Simulation summary

Calculations on the Si self-interstitial in 4H-silicon carbide (global-minimum configuration found for each charge state) with hybrid DFT (HSE06) (remark: not checked against measurements) yield a Fermi level above E_V at which the stable charge state changes between +2 and 0, for a hydrostatic volume change of -1.5% of 2.372 eV, a Fermi level above E_V at which the stable charge state changes between +2 and 0, for a hydrostatic volume change of +1.5% of 2.293 eV, a thermodynamic transition level ε(+2/0) relative to the valence band maximum under -2% biaxial strain in the (001) plane of 2.274 eV, a thermodynamic transition level ε(+2/0) relative to the valence band maximum under +2% biaxial strain in the (001) plane of 2.213 eV, an ε(+2/0) − E_VBM for the lowest-energy orientation under [100] uniaxial stress at -1% strain of 2.229 eV and an ε(+2/0) − E_VBM for the lowest-energy orientation under [100] uniaxial stress at +1% strain of 2.272 eV.
Calculations on a defect pair of an interstitial H atom and a F substitutional on O in monoclinic hafnia (P2_1/c) (global-minimum configuration found for each charge state) with hybrid DFT (HSE06) (remark: the pair may not be bound; not checked against measurements) yield a Fermi level above E_V at which the stable charge state changes between +2 and 0, for a hydrostatic volume change of -1.5% of 3.783 eV, a Fermi level above E_V at which the stable charge state changes between +2 and 0, for a hydrostatic volume change of +1.5% of 3.781 eV, a thermodynamic transition level ε(+2/0) relative to the valence band maximum under +2% biaxial strain in the (001) plane of 3.761 eV, a defect level E(+2/0) − E_v, uniaxially stressed along [100] to -1% strain of 3.809 eV and a defect level E(+2/0) − E_v, uniaxially stressed along [100] to +1% strain of 3.739 eV.
With hybrid DFT (HSE06), we obtain for a substitutional S atom in cubic diamond (carbon) (global-minimum configuration found for each charge state) a Fermi level above E_V at which the stable charge state changes between +1 and 0, for a hydrostatic volume change of -1.5% of 3.740 eV, a Fermi level above E_V at which the stable charge state changes between +1 and 0, for a hydrostatic volume change of +1.5% of 3.714 eV, a thermodynamic transition level +1/0 above the valence band edge for -2% biaxial strain on (001), in the most stable defect orientation of 3.373 eV, a thermodynamic transition level +1/0 above the valence band edge for +2% biaxial strain on (001), in the most stable defect orientation of 3.080 eV, an ε(+1/0) − E_VBM for the lowest-energy orientation under [110] uniaxial stress at -1% strain of 3.628 eV and an ε(+1/0) − E_VBM for the lowest-energy orientation under [110] uniaxial stress at +1% strain of 3.378 eV.
Calculations on a defect pair of an Al vacancy defect and a Ge substitutional on Al in wurtzite aluminum nitride (global-minimum configuration found for each charge state) with hybrid DFT (HSE06) (remark: not checked against measurements) yield a Fermi level above E_V at which the stable charge state changes between -1 and -2, for a hydrostatic volume change of -1.5% of 2.456 eV, a Fermi level above E_V at which the stable charge state changes between -1 and -2, for a hydrostatic volume change of +1.5% of 2.386 eV, a thermodynamic transition level ε(-1/-2) relative to the valence band maximum under -2% biaxial strain in the (001) plane of 2.644 eV, a thermodynamic transition level ε(-1/-2) relative to the valence band maximum under +2% biaxial strain in the (001) plane of 2.152 eV, an ε(-1/-2) − E_VBM for the lowest-energy orientation under [100] uniaxial stress at -1% strain of 2.468 eV and an ε(-1/-2) − E_VBM for the lowest-energy orientation under [100] uniaxial stress at +1% strain of 2.371 eV.
With hybrid DFT (HSE06), we obtain for F on O's site next to F on O's site in alpha-quartz SiO2 (P3221) (in its lowest form at each charge) (remark: the pair may not be bound; its two charges lie on unlike sites or axes; not checked against measurements) a Fermi level above E_V at which the stable charge state changes between +2 and 0, for a hydrostatic volume change of -1.5% of 3.377 eV, a Fermi level above E_V at which the stable charge state changes between +2 and 0, for a hydrostatic volume change of +1.5% of 3.301 eV, a thermodynamic transition level ε(+2/0) relative to the valence band maximum under -2% biaxial strain in the (001) plane of 3.425 eV, an ε(+2/0) − E_VBM for the lowest-energy orientation under [100] uniaxial stress at -1% strain of 3.368 eV and an ε(+2/0) − E_VBM for the lowest-energy orientation under [100] uniaxial stress at +1% strain of 3.300 eV.
With hybrid DFT (HSE06), we obtain for a defect pair of a La vacancy defect and a F substitutional on O in hexagonal lanthana (P-3m1) (global-minimum configuration found for each charge state) (remark: the supercell may bias an open shell's anisotropy; a charge isn't stable at this strain; not checked against measurements) a Fermi level above E_V at which the stable charge state changes between -3 and -4, for a hydrostatic volume change of -1.5% of 5.323 eV and a thermodynamic transition level ε(-3/-4) relative to the valence band maximum under +2% biaxial strain in the (001) plane of 5.050 eV.
With hybrid DFT (HSE06), we obtain for a defect pair of a P substitutional on Si and a P substitutional on Si in β-silicon nitride (global-minimum configuration found for each charge state) (remark: the pair may not be bound; not checked against measurements) a Fermi level above E_V at which the stable charge state changes between +2 and 0, for a hydrostatic volume change of -1.5% of 2.943 eV, a Fermi level above E_V at which the stable charge state changes between +2 and 0, for a hydrostatic volume change of +1.5% of 2.842 eV, a thermodynamic transition level ε(+2/0) relative to the valence band maximum under -2% biaxial strain in the (001) plane of 3.068 eV, a thermodynamic transition level ε(+2/0) relative to the valence band maximum under +2% biaxial strain in the (001) plane of 2.677 eV, an ε(+2/0) − E_VBM for the lowest-energy orientation under [100] uniaxial stress at -1% strain of 2.904 eV and an ε(+2/0) − E_VBM for the lowest-energy orientation under [100] uniaxial stress at +1% strain of 2.860 eV.
Calculations on a substitutional N atom in diamond cubic silicon (global-minimum configuration found for each charge state) with hybrid DFT (HSE06) yield a Fermi level above E_V at which the stable charge state changes between 0 and -1, for a hydrostatic volume change of -1.5% of 0.882 eV, a Fermi level above E_V at which the stable charge state changes between 0 and -1, for a hydrostatic volume change of +1.5% of 0.937 eV, a thermodynamic transition level 0/-1 above the valence band edge for -2% biaxial strain on (001), in the most stable defect orientation of 0.727 eV, a thermodynamic transition level 0/-1 above the valence band edge for +2% biaxial strain on (001), in the most stable defect orientation of 0.769 eV, an ε(0/-1) − E_VBM for the lowest-energy orientation under [110] uniaxial stress at -1% strain of 0.810 eV and an ε(0/-1) − E_VBM for the lowest-energy orientation under [110] uniaxial stress at +1% strain of 0.863 eV.
With hybrid DFT (HSE06), we obtain for a C substitutional on O in periclase (magnesia) (global-minimum configuration found for each charge state) (remark: the supercell may bias an open shell's anisotropy; not checked against measurements) a Fermi level above E_V at which the stable charge state changes between 0 and -1, for a hydrostatic volume change of -1.5% of 3.774 eV, a Fermi level above E_V at which the stable charge state changes between 0 and -1, for a hydrostatic volume change of +1.5% of 3.682 eV, a thermodynamic transition level 0/-1 above the valence band edge for -2% biaxial strain on (001), in the most stable defect orientation of 3.746 eV, a thermodynamic transition level 0/-1 above the valence band edge for +2% biaxial strain on (001), in the most stable defect orientation of 3.607 eV, an ε(0/-1) − E_VBM for the lowest-energy orientation under [110] uniaxial stress at -1% strain of 3.716 eV and an ε(0/-1) − E_VBM for the lowest-energy orientation under [110] uniaxial stress at +1% strain of 3.666 eV.
Calculations on a defect pair of a Zn-on-Ga antisite and a Zn-on-Ga antisite in IGZO (P2/m) (no cation disorder, lowest-energy defect geometry at each charge) with hybrid DFT (HSE06) (remark: the supercell may bias an open shell's anisotropy; not checked against measurements) yield a Fermi level above E_V at which the stable charge state changes between +1 and 0, for a hydrostatic volume change of -1.5% of 0.006 eV, a Fermi level above E_V at which the stable charge state changes between +1 and 0, for a hydrostatic volume change of +1.5% of 0.098 eV, a thermodynamic transition level ε(+1/0) relative to the valence band maximum under -2% biaxial strain in the (001) plane of 0.014 eV, a thermodynamic transition level ε(+1/0) relative to the valence band maximum under +2% biaxial strain in the (001) plane of 0.061 eV, a defect level E(+1/0) − E_v, uniaxially stressed along [100] to -1% strain of 0.058 eV and a defect level E(+1/0) − E_v, uniaxially stressed along [100] to +1% strain of 0.047 eV.
Calculations on a defect pair of an interstitial H atom and an interstitial H atom in ordered Hf0.5Zr0.5O2 (Pc) (ordered alloy, lowest-energy configuration for each charge state) with hybrid DFT (HSE06) (remark: not checked against measurements) yield a Fermi level above E_V at which the stable charge state changes between 0 and -2, for a hydrostatic volume change of -1.5% of 3.992 eV, a Fermi level above E_V at which the stable charge state changes between 0 and -2, for a hydrostatic volume change of +1.5% of 3.983 eV, a thermodynamic transition level ε(0/-2) relative to the valence band maximum under -2% biaxial strain in the (001) plane of 3.860 eV, a thermodynamic transition level ε(0/-2) relative to the valence band maximum under +2% biaxial strain in the (001) plane of 4.073 eV, a defect level E(0/-2) − E_v, uniaxially stressed along [100] to -1% strain of 3.929 eV and a defect level E(0/-2) − E_v, uniaxially stressed along [100] to +1% strain of 4.040 eV.
Calculations on a N-on-B antisite in cubic boron nitride (global-minimum configuration found for each charge state) with hybrid DFT (HSE06) (remark: not checked against measurements) yield a Fermi level above E_V at which the stable charge state changes between +1 and 0, for a hydrostatic volume change of -1.5% of 2.839 eV, a Fermi level above E_V at which the stable charge state changes between +1 and 0, for a hydrostatic volume change of +1.5% of 2.809 eV, a thermodynamic transition level +1/0 above the valence band edge for -2% biaxial strain on (001), in the most stable defect orientation of 2.743 eV, a thermodynamic transition level +1/0 above the valence band edge for +2% biaxial strain on (001), in the most stable defect orientation of 2.603 eV, an ε(+1/0) − E_VBM for the lowest-energy orientation under [110] uniaxial stress at -1% strain of 2.754 eV and an ε(+1/0) − E_VBM for the lowest-energy orientation under [110] uniaxial stress at +1% strain of 2.742 eV.